Relaxed structures from a DFT study of W on Si's site at the Si core of the Frank partial of vacancy type in SiC (P63mc)

They can include metastable forms and reference structures, such as a clean host or a free molecule. Learned potentials proposed many of the starting structures, and made any amorphous part.

The defect in the perfect supercell (C384Si383W, charge +2), relaxed in r2SCAN:
768
Lattice="15.992 -20.1532 0 15.992 20.1532 0 0 0 12.3107" pbc="T T T"
C 15.992 -18.26 -0.001
C 17.769 -15.739 0
Si 15.992 -15.109 0
C 10.662 -13.227 0
C 15.993 -13.227 0
C 21.323 -13.226 0
Si 14.215 -12.593 0
Si 19.547 -12.593 0
C 8.886 -10.702 0
C 14.216 -10.701 0
C 19.546 -10.701 0
Si 10.664 -10.078 0
Si 15.993 -10.075 0
Si 21.322 -10.077 0
C 10.663 -8.189 0
C 15.993 -8.189 0
C 21.322 -8.189 0
Si 7.115 -7.563 0
Si 12.441 -7.558 0
Si 17.769 -7.557 0
Si 23.096 -7.559 0
C 7.111 -5.665 0
C 12.44 -5.663 0
C 17.769 -5.663 0
C 23.098 -5.664 0
Si 10.667 -5.04 0
Si 15.993 -5.039 0
Si 21.319 -5.039 0
Si 26.643 -5.043 0
C 10.665 -3.151 0
C 15.993 -3.15 0
C 21.321 -3.151 0
C 26.648 -3.152 -0.001
Si 8.894 -2.519 0
Si 14.218 -2.519 0
Si 19.543 -2.519 0
Si 24.866 -2.519 0
C 8.888 -0.625 0
C 14.216 -0.625 0
C 19.545 -0.625 0
C 24.874 -0.625 0
Si 10.668 0 0
Si 15.993 -0.001 0
Si 21.32 -0.001 0
Si 26.643 0.003 -0.001
C 5.334 1.89 -0.001
C 10.663 1.888 0
C 15.992 1.888 0
C 21.322 1.888 0
C 26.652 1.888 0
Si 7.117 2.524 -0.001
Si 12.441 2.518 0
Si 17.769 2.517 0
Si 23.097 2.519 0
C 7.109 4.415 0
C 12.439 4.413 0
C 17.769 4.413 0
C 23.1 4.413 0
C 28.43 4.415 0
Si 5.335 5.042 -0.001
Si 10.663 5.037 0
Si 15.992 5.034 0
Si 21.322 5.035 0
Si 26.651 5.04 0
C 10.661 6.925 0
C 15.992 6.925 0
C 21.324 6.925 0
Si 8.885 7.557 0
Si 14.215 7.552 0
Si 19.547 7.552 0
Si 24.877 7.557 0
C 14.214 9.45 0
C 19.547 9.45 0
C 8.883 9.451 0
Si 10.659 10.072 0
Si 15.991 10.063 -0.001
Si 21.326 10.068 -0.001
C 10.659 11.963 0
C 15.991 11.96 -0.001
C 21.326 11.962 -0.001
Si 12.432 12.587 -0.001
C 12.435 14.488 0
Si 15.095 -17.624 1.539
C 15.104 -15.739 1.539
Si 13.324 -15.111 1.539
Si 18.659 -15.11 1.539
C 13.327 -13.227 1.539
C 18.658 -13.227 1.539
Si 11.55 -12.595 1.539
Si 16.881 -12.593 1.539
C 11.551 -10.701 1.539
C 16.881 -10.701 1.539
C 22.211 -10.701 1.539
Si 7.999 -10.081 1.539
Si 13.328 -10.076 1.539
Si 18.657 -10.075 1.539
C 7.999 -8.19 1.539
C 13.328 -8.189 1.539
C 18.657 -8.189 1.539
C 23.987 -8.189 1.539
Si 9.778 -7.56 1.539
Si 15.105 -7.557 1.539
Si 20.433 -7.557 1.539
Si 25.76 -7.561 1.539
C 9.776 -5.664 1.539
C 15.105 -5.663 1.539
C 20.434 -5.663 1.539
C 25.763 -5.664 1.539
Si 8.004 -5.042 1.539
Si 13.33 -5.039 1.539
Si 18.656 -5.039 1.539
Si 23.981 -5.04 1.539
C 2.733 -3.174 1.539
C 8.001 -3.152 1.539
C 13.329 -3.151 1.539
C 18.657 -3.15 1.539
C 23.985 -3.151 1.539
C 29.31 -3.152 1.539
Si 6.237 -2.516 1.539
Si 11.555 -2.519 1.539
Si 16.88 -2.519 1.539
Si 22.205 -2.519 1.539
Si 27.517 -2.518 1.539
C 0.889 -0.578 1.539
C 6.224 -0.624 1.539
C 11.552 -0.625 1.539
C 16.881 -0.625 1.539
C 22.21 -0.625 1.539
C 27.539 -0.625 1.539
Si 2.732 0.029 1.539
Si 8.008 0.002 1.539
Si 13.33 -0.001 1.539
Si 18.657 -0.001 1.539
Si 23.982 0 1.539
Si 29.302 0.013 1.539
C 2.669 1.893 1.539
C 7.999 1.888 1.539
C 13.328 1.888 1.539
C 18.657 1.888 1.539
C 23.987 1.888 1.539
C 29.317 1.89 1.539
Si 4.458 2.53 1.539
Si 9.779 2.52 1.539
Si 15.105 2.518 1.539
Si 20.433 2.518 1.539
Si 25.76 2.522 1.539
C 4.443 4.416 1.539
C 9.774 4.414 1.539
C 15.104 4.413 1.539
C 20.435 4.413 1.539
C 25.765 4.414 1.539
Si 7.999 5.04 1.539
Si 13.328 5.035 1.539
Si 18.657 5.034 1.539
Si 23.986 5.037 1.539
C 7.996 6.926 1.539
C 13.326 6.925 1.539
C 18.658 6.925 1.539
C 23.989 6.926 1.539
Si 6.22 7.559 1.539
Si 11.549 7.554 1.539
Si 16.881 7.55 1.539
Si 22.212 7.554 1.539
C 16.881 9.45 1.539
C 11.548 9.45 1.539
C 22.213 9.451 1.539
Si 7.994 10.075 1.539
Si 13.323 10.066 1.539
Si 18.66 10.063 1.539
C 13.323 11.961 1.539
C 18.66 11.961 1.539
Si 15.097 12.571 1.539
Si 20.444 12.576 1.539
C 15.098 14.481 1.539
C 20.445 14.483 1.539
Si 18.671 15.043 1.539
Si 13.311 15.103 1.539
W 16.88 17.631 1.539
C 15.992 -18.26 3.079
Si 17.773 -17.624 3.083
C 17.769 -15.739 3.078
Si 15.992 -15.109 3.078
C 10.662 -13.227 3.078
C 15.993 -13.227 3.078
C 21.323 -13.226 3.078
Si 14.215 -12.593 3.078
Si 19.547 -12.593 3.078
C 8.886 -10.702 3.078
C 14.216 -10.701 3.078
C 19.545 -10.701 3.078
Si 10.664 -10.078 3.078
Si 15.992 -10.075 3.078
Si 21.322 -10.077 3.078
C 10.663 -8.189 3.078
C 15.993 -8.189 3.078
C 21.322 -8.189 3.078
Si 7.115 -7.563 3.078
Si 12.441 -7.558 3.078
Si 17.769 -7.557 3.078
Si 23.096 -7.559 3.078
C 7.111 -5.665 3.078
C 12.44 -5.663 3.078
C 17.769 -5.663 3.078
C 23.098 -5.664 3.078
Si 5.343 -5.049 3.084
Si 10.667 -5.04 3.078
Si 15.993 -5.039 3.078
Si 21.319 -5.039 3.078
Si 26.643 -5.043 3.079
C 5.345 -3.155 3.081
C 10.665 -3.151 3.078
C 15.993 -3.15 3.078
C 21.321 -3.151 3.078
C 26.648 -3.152 3.079
Si 3.6 -2.505 3.123
Si 8.894 -2.519 3.078
Si 14.218 -2.519 3.078
Si 19.543 -2.519 3.078
Si 24.866 -2.519 3.079
C 3.563 -0.622 3.083
C 8.888 -0.625 3.078
C 14.216 -0.625 3.078
C 19.545 -0.625 3.078
C 24.874 -0.625 3.078
C 30.199 -0.622 3.081
Si 5.354 0.009 3.082
Si 10.668 0 3.078
Si 15.993 -0.001 3.078
Si 21.32 -0.001 3.078
Si 26.643 0.003 3.079
Si 31.951 0.03 3.132
C 5.334 1.89 3.079
C 10.663 1.888 3.078
C 15.992 1.888 3.078
C 21.322 1.888 3.078
C 26.652 1.888 3.078
Si 7.117 2.524 3.079
Si 12.441 2.519 3.078
Si 17.769 2.518 3.078
Si 23.097 2.519 3.078
Si 28.423 2.526 3.08
C 7.109 4.415 3.078
C 12.439 4.413 3.078
C 17.769 4.413 3.078
C 23.1 4.413 3.078
C 28.43 4.415 3.078
Si 5.334 5.042 3.079
Si 10.663 5.037 3.078
Si 15.992 5.034 3.078
Si 21.322 5.035 3.078
Si 26.651 5.04 3.078
C 10.661 6.925 3.078
C 15.992 6.925 3.078
C 21.324 6.925 3.078
Si 8.885 7.557 3.078
Si 14.215 7.552 3.078
Si 19.547 7.552 3.078
Si 24.877 7.557 3.078
C 14.214 9.45 3.078
C 19.547 9.45 3.078
C 8.883 9.451 3.078
Si 10.659 10.072 3.078
Si 15.991 10.063 3.079
Si 21.326 10.068 3.079
C 10.659 11.963 3.078
C 15.991 11.96 3.079
C 21.326 11.962 3.079
Si 12.432 12.587 3.079
Si 17.772 12.571 3.082
C 12.435 14.488 3.078
C 17.771 14.481 3.081
Si 15.985 15.043 3.088
C 15.958 16.978 3.136
Si 14.151 17.648 3.091
Si 15.096 -17.623 4.626
C 15.104 -15.737 4.617
Si 13.324 -15.11 4.617
Si 18.66 -15.11 4.618
C 13.327 -13.226 4.617
C 18.658 -13.226 4.617
Si 11.55 -12.594 4.617
Si 16.881 -12.592 4.617
C 11.551 -10.701 4.617
C 16.881 -10.701 4.617
C 22.21 -10.701 4.617
Si 7.999 -10.08 4.617
Si 13.328 -10.076 4.617
Si 18.657 -10.076 4.617
C 7.998 -8.19 4.617
C 13.328 -8.189 4.617
C 18.657 -8.189 4.617
C 23.986 -8.19 4.617
Si 9.778 -7.559 4.617
Si 15.105 -7.557 4.617
Si 20.433 -7.557 4.617
Si 25.76 -7.561 4.617
C 9.776 -5.664 4.617
C 15.105 -5.663 4.617
C 20.434 -5.663 4.617
C 25.763 -5.664 4.617
Si 8.004 -5.042 4.618
Si 13.33 -5.039 4.617
Si 18.656 -5.039 4.617
Si 23.982 -5.041 4.617
C 2.67 -3.152 4.622
C 8.002 -3.152 4.617
C 13.329 -3.151 4.617
C 18.657 -3.15 4.617
C 23.985 -3.151 4.617
C 29.308 -3.155 4.625
Si 6.238 -2.518 4.626
Si 11.555 -2.519 4.617
Si 16.881 -2.519 4.617
Si 22.206 -2.519 4.617
Si 27.521 -2.518 4.621
C 0.89 -0.622 4.624
C 6.225 -0.625 4.619
C 11.552 -0.625 4.617
C 16.881 -0.625 4.617
C 22.21 -0.625 4.617
C 27.537 -0.625 4.618
Si 2.674 0.013 4.626
Si 8.007 0.002 4.618
Si 13.33 -0.001 4.617
Si 18.656 -0.001 4.617
Si 23.982 0 4.617
Si 29.302 0.009 4.629
C 2.667 1.89 4.618
C 7.999 1.888 4.617
C 13.328 1.888 4.617
C 18.657 1.888 4.617
C 23.987 1.888 4.617
C 29.317 1.89 4.618
Si 4.449 2.526 4.619
Si 9.778 2.52 4.617
Si 15.105 2.518 4.617
Si 20.433 2.518 4.617
Si 25.76 2.521 4.617
C 4.443 4.415 4.617
C 9.774 4.414 4.617
C 15.104 4.413 4.617
C 20.435 4.413 4.617
C 25.765 4.414 4.617
Si 7.999 5.039 4.617
Si 13.328 5.035 4.617
Si 18.657 5.034 4.617
Si 23.987 5.037 4.617
C 7.996 6.926 4.617
C 13.326 6.925 4.617
C 18.658 6.925 4.617
C 23.989 6.926 4.617
Si 6.22 7.559 4.617
Si 11.549 7.554 4.617
Si 16.881 7.551 4.617
Si 22.212 7.554 4.617
C 16.881 9.45 4.617
C 11.549 9.45 4.617
C 22.213 9.451 4.617
Si 7.994 10.075 4.617
Si 13.324 10.067 4.617
Si 18.659 10.066 4.618
C 13.323 11.961 4.617
C 18.66 11.96 4.619
Si 15.098 12.575 4.622
Si 20.439 12.587 4.618
C 15.097 14.482 4.625
C 20.436 14.488 4.617
Si 13.313 15.104 4.62
Si 18.666 15.102 4.625
Si 16.901 17.648 4.672
Si 15.984 -20.143 6.168
C 15.992 -18.263 6.157
Si 17.77 -17.626 6.159
C 17.77 -15.738 6.156
Si 15.993 -15.109 6.157
C 10.662 -13.227 6.155
C 15.992 -13.226 6.155
C 21.323 -13.227 6.156
Si 14.215 -12.593 6.156
Si 19.547 -12.593 6.156
C 8.886 -10.702 6.156
C 14.216 -10.701 6.155
C 19.545 -10.701 6.155
Si 10.664 -10.078 6.156
Si 15.992 -10.075 6.155
Si 21.322 -10.077 6.156
C 10.663 -8.189 6.156
C 15.993 -8.189 6.155
C 21.322 -8.189 6.156
Si 7.113 -7.561 6.156
Si 12.441 -7.558 6.155
Si 17.769 -7.557 6.156
Si 23.096 -7.559 6.156
C 7.11 -5.664 6.155
C 12.44 -5.663 6.155
C 17.769 -5.663 6.155
C 23.098 -5.664 6.156
Si 5.339 -5.044 6.158
Si 10.667 -5.04 6.156
Si 15.993 -5.039 6.155
Si 21.319 -5.039 6.156
Si 26.645 -5.043 6.157
C 5.336 -3.152 6.156
C 10.665 -3.151 6.156
C 15.993 -3.151 6.155
C 21.321 -3.151 6.156
C 26.649 -3.152 6.158
Si 3.569 -2.517 6.167
Si 8.894 -2.519 6.157
Si 14.218 -2.519 6.155
Si 19.543 -2.519 6.156
Si 24.867 -2.519 6.157
C 3.557 -0.625 6.156
C 8.888 -0.625 6.156
C 14.216 -0.625 6.155
C 19.545 -0.625 6.155
C 24.874 -0.625 6.156
C 30.206 -0.624 6.156
Si 5.34 0.004 6.158
Si 10.668 0 6.156
Si 15.993 -0.001 6.155
Si 21.32 -0.001 6.156
Si 26.643 0.002 6.158
C 5.333 1.888 6.156
C 10.663 1.888 6.156
C 15.993 1.888 6.156
C 21.322 1.888 6.155
C 26.652 1.888 6.156
Si 7.114 2.522 6.156
Si 12.441 2.518 6.156
Si 17.769 2.517 6.156
Si 23.096 2.519 6.156
Si 28.423 2.525 6.158
C 7.108 4.414 6.156
C 12.439 4.413 6.156
C 17.769 4.413 6.156
C 23.1 4.413 6.155
C 28.43 4.415 6.156
Si 5.334 5.041 6.156
Si 10.663 5.037 6.156
Si 15.993 5.034 6.156
Si 21.322 5.036 6.156
Si 26.651 5.04 6.156
C 10.661 6.926 6.156
C 15.992 6.925 6.156
C 21.324 6.925 6.156
Si 8.885 7.557 6.156
Si 14.215 7.552 6.156
Si 19.547 7.552 6.156
Si 24.877 7.557 6.156
C 19.547 9.45 6.156
C 8.883 9.451 6.156
C 14.215 9.45 6.156
Si 10.659 10.072 6.156
Si 15.992 10.066 6.156
Si 21.326 10.07 6.156
C 10.659 11.963 6.156
C 15.992 11.961 6.157
C 21.325 11.963 6.156
Si 12.432 12.589 6.157
Si 17.77 12.586 6.157
C 12.435 14.488 6.157
C 17.769 14.488 6.156
Si 15.992 15.103 6.162
C 15.987 16.998 6.164
Si 14.206 17.637 6.162
Si 15.099 -17.625 7.694
C 15.104 -15.737 7.694
Si 13.325 -15.11 7.694
Si 18.66 -15.11 7.694
C 13.327 -13.226 7.694
C 18.658 -13.226 7.694
Si 11.55 -12.594 7.694
Si 16.881 -12.592 7.694
C 11.551 -10.701 7.694
C 16.881 -10.701 7.694
C 22.21 -10.701 7.694
Si 7.999 -10.08 7.694
Si 13.328 -10.076 7.694
Si 18.657 -10.076 7.694
C 7.998 -8.19 7.694
C 13.328 -8.189 7.694
C 18.657 -8.189 7.694
C 23.986 -8.19 7.694
Si 9.777 -7.559 7.694
Si 15.105 -7.557 7.694
Si 20.433 -7.557 7.694
Si 25.76 -7.561 7.695
C 9.775 -5.664 7.694
C 15.105 -5.663 7.694
C 20.434 -5.663 7.695
C 25.762 -5.665 7.695
Si 8.003 -5.042 7.694
Si 13.33 -5.039 7.694
Si 18.656 -5.039 7.694
Si 23.982 -5.041 7.695
C 2.667 -3.152 7.694
C 8.001 -3.152 7.694
C 13.329 -3.151 7.694
C 18.657 -3.15 7.694
C 23.985 -3.152 7.695
C 29.315 -3.153 7.695
Si 6.232 -2.519 7.694
Si 11.556 -2.519 7.694
Si 16.88 -2.519 7.694
Si 22.206 -2.519 7.694
Si 27.532 -2.519 7.695
C 0.891 -0.625 7.694
C 6.222 -0.625 7.694
C 11.552 -0.625 7.694
C 16.881 -0.625 7.694
C 22.209 -0.625 7.694
C 27.539 -0.625 7.695
Si 2.67 0.007 7.694
Si 8.004 0.001 7.694
Si 13.33 -0.001 7.694
Si 18.657 -0.001 7.694
Si 23.982 0 7.694
Si 29.309 0.005 7.694
C 2.667 1.889 7.694
C 7.998 1.888 7.694
C 13.328 1.887 7.694
C 18.657 1.888 7.694
C 23.987 1.888 7.694
C 29.318 1.889 7.694
Si 4.447 2.524 7.694
Si 9.777 2.52 7.694
Si 15.105 2.518 7.694
Si 20.433 2.518 7.694
Si 25.76 2.522 7.694
C 4.443 4.414 7.694
C 9.774 4.413 7.694
C 15.104 4.413 7.694
C 20.435 4.413 7.694
C 25.765 4.414 7.694
Si 7.999 5.039 7.694
Si 13.328 5.035 7.694
Si 18.657 5.034 7.694
Si 23.986 5.038 7.694
C 7.996 6.926 7.694
C 13.327 6.925 7.694
C 18.658 6.925 7.694
C 23.989 6.926 7.694
Si 6.22 7.559 7.694
Si 11.55 7.554 7.694
Si 16.881 7.551 7.694
Si 22.212 7.555 7.694
C 16.881 9.45 7.694
C 11.549 9.451 7.694
C 22.213 9.451 7.694
Si 7.994 10.075 7.694
Si 13.325 10.069 7.694
Si 18.659 10.068 7.694
C 13.325 11.962 7.695
C 18.659 11.963 7.694
Si 15.1 12.586 7.695
Si 20.438 12.589 7.694
C 15.101 14.487 7.695
C 20.436 14.489 7.694
Si 13.32 15.109 7.695
Si 18.663 15.107 7.694
Si 16.887 17.637 7.694
Si 15.984 -20.143 9.22
C 15.992 -18.263 9.232
Si 17.77 -17.626 9.23
C 17.77 -15.738 9.233
Si 15.993 -15.109 9.232
C 10.662 -13.227 9.233
C 15.992 -13.226 9.233
C 21.323 -13.227 9.233
Si 14.215 -12.593 9.233
Si 19.547 -12.593 9.233
C 8.886 -10.702 9.233
C 14.216 -10.701 9.233
C 19.545 -10.701 9.233
Si 10.664 -10.078 9.233
Si 15.992 -10.075 9.233
Si 21.322 -10.077 9.233
C 10.663 -8.189 9.233
C 15.993 -8.189 9.233
C 21.322 -8.189 9.233
Si 7.113 -7.561 9.233
Si 12.441 -7.558 9.233
Si 17.769 -7.557 9.233
Si 23.096 -7.559 9.233
C 7.11 -5.664 9.233
C 12.44 -5.663 9.233
C 17.769 -5.663 9.233
C 23.098 -5.664 9.233
Si 5.339 -5.044 9.231
Si 10.667 -5.04 9.233
Si 15.993 -5.039 9.233
Si 21.319 -5.039 9.233
Si 26.645 -5.043 9.232
C 5.336 -3.152 9.232
C 10.665 -3.151 9.233
C 15.993 -3.151 9.233
C 21.321 -3.151 9.233
C 26.649 -3.153 9.231
Si 3.57 -2.517 9.221
Si 8.894 -2.519 9.232
Si 14.218 -2.519 9.233
Si 19.543 -2.519 9.233
Si 24.867 -2.519 9.232
C 3.557 -0.625 9.232
C 8.888 -0.625 9.232
C 14.216 -0.625 9.233
C 19.545 -0.625 9.233
C 24.874 -0.625 9.233
C 30.206 -0.624 9.232
Si 5.34 0.004 9.231
Si 10.668 0 9.233
Si 15.993 -0.001 9.233
Si 21.32 -0.001 9.233
Si 26.643 0.002 9.231
C 5.333 1.888 9.233
C 10.663 1.888 9.233
C 15.993 1.888 9.233
C 21.322 1.888 9.233
C 26.652 1.888 9.233
Si 7.114 2.522 9.233
Si 12.441 2.518 9.233
Si 17.769 2.517 9.233
Si 23.096 2.519 9.233
Si 28.423 2.525 9.231
C 7.108 4.414 9.233
C 12.439 4.413 9.233
C 17.769 4.413 9.233
C 23.1 4.413 9.233
C 28.43 4.415 9.233
Si 5.334 5.041 9.232
Si 10.663 5.037 9.233
Si 15.993 5.034 9.233
Si 21.322 5.036 9.233
Si 26.651 5.04 9.233
C 10.661 6.926 9.233
C 15.992 6.925 9.233
C 21.324 6.925 9.233
Si 8.885 7.557 9.233
Si 14.215 7.552 9.233
Si 19.547 7.552 9.233
Si 24.877 7.557 9.233
C 19.548 9.45 9.233
C 8.884 9.451 9.233
C 14.215 9.45 9.233
Si 10.659 10.072 9.233
Si 15.992 10.066 9.232
Si 21.326 10.071 9.233
C 10.659 11.963 9.233
C 15.992 11.961 9.232
C 21.325 11.963 9.233
Si 12.432 12.589 9.232
Si 17.77 12.586 9.232
C 12.435 14.488 9.232
C 17.769 14.488 9.233
Si 15.993 15.103 9.227
C 15.988 16.998 9.225
Si 14.206 17.637 9.227
Si 16.901 17.648 10.716
Si 15.096 -17.622 10.763
C 15.104 -15.737 10.772
Si 13.324 -15.11 10.772
Si 18.66 -15.11 10.771
C 13.327 -13.226 10.772
C 18.658 -13.226 10.772
Si 11.55 -12.594 10.772
Si 16.881 -12.592 10.772
C 11.551 -10.701 10.772
C 16.881 -10.701 10.772
C 22.21 -10.701 10.772
Si 7.999 -10.08 10.772
Si 13.328 -10.076 10.772
Si 18.657 -10.076 10.772
C 7.998 -8.19 10.771
C 13.328 -8.189 10.772
C 18.657 -8.189 10.772
C 23.986 -8.19 10.772
Si 9.778 -7.559 10.772
Si 15.105 -7.557 10.772
Si 20.433 -7.557 10.772
Si 25.76 -7.561 10.772
C 9.776 -5.664 10.772
C 15.105 -5.663 10.772
C 20.434 -5.663 10.772
C 25.763 -5.664 10.772
Si 8.004 -5.042 10.77
Si 13.33 -5.039 10.772
Si 18.656 -5.039 10.772
Si 23.982 -5.041 10.772
C 2.67 -3.152 10.767
C 8.003 -3.152 10.771
C 13.329 -3.151 10.772
C 18.657 -3.15 10.772
C 23.985 -3.151 10.771
C 29.309 -3.155 10.764
Si 6.238 -2.518 10.763
Si 11.555 -2.519 10.772
Si 16.881 -2.519 10.772
Si 22.206 -2.519 10.772
Si 27.522 -2.518 10.768
C 0.89 -0.622 10.765
C 6.225 -0.625 10.77
C 11.552 -0.625 10.772
C 16.881 -0.625 10.772
C 22.21 -0.625 10.772
C 27.537 -0.625 10.771
Si 2.674 0.013 10.762
Si 8.007 0.002 10.771
Si 13.33 -0.001 10.772
Si 18.656 -0.001 10.772
Si 23.982 0 10.772
Si 29.302 0.009 10.759
C 2.667 1.89 10.771
C 7.999 1.888 10.771
C 13.328 1.888 10.772
C 18.657 1.888 10.772
C 23.987 1.888 10.772
C 29.317 1.89 10.771
Si 4.449 2.526 10.77
Si 9.778 2.52 10.772
Si 15.105 2.518 10.772
Si 20.433 2.518 10.772
Si 25.76 2.521 10.771
C 4.443 4.415 10.772
C 9.774 4.414 10.772
C 15.104 4.413 10.772
C 20.435 4.413 10.772
C 25.765 4.414 10.772
Si 7.999 5.039 10.771
Si 13.328 5.035 10.772
Si 18.657 5.034 10.772
Si 23.987 5.037 10.772
C 7.996 6.926 10.772
C 13.326 6.925 10.772
C 18.658 6.925 10.772
C 23.989 6.926 10.772
Si 6.22 7.559 10.772
Si 11.549 7.554 10.772
Si 16.881 7.551 10.772
Si 22.212 7.554 10.772
C 16.881 9.45 10.772
C 11.549 9.45 10.772
C 22.213 9.451 10.772
Si 7.994 10.075 10.772
Si 13.324 10.068 10.771
Si 18.66 10.066 10.771
C 13.323 11.962 10.772
C 18.66 11.96 10.77
Si 15.098 12.576 10.767
Si 20.439 12.587 10.77
C 15.097 14.482 10.764
C 20.436 14.488 10.772
Si 13.313 15.104 10.769
Si 18.666 15.102 10.763
Si 17.773 -17.624 12.305
Si 5.343 -5.049 12.305
C 5.345 -3.155 12.308
Si 3.6 -2.505 12.265
C 3.563 -0.622 12.306
C 30.199 -0.622 12.308
Si 5.354 0.009 12.307
Si 31.951 0.03 12.257
Si 28.423 2.526 12.309
Si 17.772 12.571 12.306
C 17.771 14.481 12.307
Si 15.985 15.043 12.301
C 15.958 16.978 12.252
Si 14.151 17.648 12.299
